DFT results

Crystal  Space group  Case  Method  Remark  Formation energy per atom relative to the parent bulk crystal at 0 K [eV per atom]  (E − E_bulk)/A at 0 K (A the nominal surface area) [J/m2]
Ni  Fm-3m  free-standing (110) nanofilm (thickness 0.73 nm), 6-layer slab  RPBE on rescaled PBEsol geometries  not checked against measurements  0.369  1.99